LDA run on HgF2 [No. 62] (remark: doubtful: it includes the strain energy of another functional's geometry) finished: E_form = -1.61 eV per atom [experiment: HgF2 (cubic, Fm-3m): formation enthalpy = -422.6 kJ/mol (298 K)]
r2SCAN run on Rh2LiSi2 [No. 127] finished: E_form = -0.78 eV per atom
SOGGA run on LaAgMgIn4 [No. 123] finished: E_form = -0.30 eV per atom
PBEsol run on Sc4Se3S [No. 221] finished: E_form = -1.74 eV per atom
HSE06 run on Ru2CoAl3 [Cmmm] finished: E_form = -0.73 eV per atom
HSE06 run on stannite Cu2HgGeTe4 finished: E_form = -0.23 eV per atom
LDA run on BaTa2O6 [No. 162] finished: E_form = -3.31 eV per atom
PBEsol run on Sr2In2O5 [No. 121] finished: E_form = -2.09 eV per atom